First-principles data

compound & symmetry & measured & theory & degree of spin polarisation around E_F [%] & maximum local spin moment [Bohr magnetons] & relative total energy (Pnnm phase taken as zero) [meV per atom] \\
\hline
MnS₂ & Pa3̄ & MnS2 (pyrite, Pa-3): ordered moment 5 μB (for Mn) & PBEsol & -94.63 & 1.097 & 91.90 \\